First-principles data

Task: estimate the HSE06 result for TiGeN2O (Cc).
Answer: theoretical band gap 4.0 eV

Task: estimate the B1WC result for Hg3CdS2Se2 (Cmm2) (on the lattice of Hg3ZnS2Se2) (remark: doubtful: the gap is so narrow that the bands may be crossed or inverted).
Answer: theoretical band gap 0.1 eV

Q: What does r2SCAN0+SOC give for AuZrAsO5 (C2/c)?
A: The theoretical band gap is 4.1 eV.

Q: What does LDA+U give for the iridium indium oxide IrInO4 (P21/c)?
A: The theoretical band gap is 0.0 eV.

Task: estimate the PBE0 result for monoclinic HfO2 (P21/c) (-3.6% uniaxial strain along [100]).
Answer: theoretical band gap 6.5 eV
Measurements on unstrained HfO2 (monoclinic, P21/c) find a band gap of 5.7 eV.

Q: What does r2SCAN give for LaZnPO (R-3m) (-3% uniaxial deformation along [11-20])?
A: The theoretical band gap is 1.4 eV.
Experiment gives unstrained LaZnPO (phase not stated) an optical gap of 1.7 eV (direct allowed; weak absorption tail below 3 eV, assigned with bulk data and calculations, optical absorption).

Q: What does r2SCAN give for K2NaH2F (Cm)?
A: The theoretical band gap is 3.8 eV.

Q: What does HSEsol give for NbWAl (Imma)?
A: The theoretical band gap is 0.0 eV.

Q: What does HSE12+SOC give for intermetallic WNi2Al (P4/mmm)?
A: The theoretical band gap is 0.0 eV.

Task: estimate the TPSS result for ZnGeN2 (I-42d).
Answer: theoretical band gap 1.6 eV
In experiments on ZnGeN2 (Pna21), the band gap is 3.2 eV.

Q: What does HSE06 give for ordered Mg0.5Cd0.5S (I-42d)?
A: The theoretical band gap is 3.2 eV.

Task: estimate the HISS result for the zirconium tantalum gallium carbide ZrTa2GaC2 (P63mc).
Answer: theoretical band gap 0.0 eV

Q: What does DD-r2SCANH give for SiO2 (P21/c)?
A: The theoretical band gap is 10.5 eV.
In experiments on SiO2 (phase not stated), the band gap is 9.0 eV (indirect).

Task: estimate the vdW-DF-C09 result for the potassium rubidium silver selenide KRb3Ag4Se4 (I4mm) (+5.4% shear deformation between [001] and [110]).
Answer: theoretical band gap 0.5 eV

Task: estimate the HSE06 result for Zn2Ni3As (R-3m).
Answer: theoretical band gap 0.0 eV

Task: estimate the PBE0 result for half-Heusler TiIrAs.
Answer: theoretical band gap 2.2 eV